Calculated properties

Compound & Case & Theory & Remark & C 1s BE (vs. E_vac of the adsorbate-free surface, one-point calibration to experiment) [eV] \\
\hline
non-crystalline SiO2 carrying 4.1 fluorine atoms per nm² of surface & C atom (bonded to 3 H and N; C-N 1.45 Å; one of 3 alike) of intact adsorbed Hf(NEtMe)4, 0.69 nm⁻² coverage & PBEsol ΔSCF on r²SCAN+rVV10 geometries & its lab check passed, but had no case like this; one small patch, and a learned potential made the glass; the surface is metastable, as it has a lower form & 291.27 \\
hydroxylated (-111) surface of monoclinic HfO2 with 2.3 terminal and 2.3 bridging OH groups per nm² & C atom (in CH3Cl2Si; bonded to 3 H and Si) of reacted SiMeCl3 (split into CH3Cl2Si (on Hf and O) and Cl (on Hf)), 0.76 nm⁻² coverage & r²SCAN ΔSCF on r²SCAN+rVV10 geometries & its lab check passed, but had no case like this; other products may be lower & 289.52 \\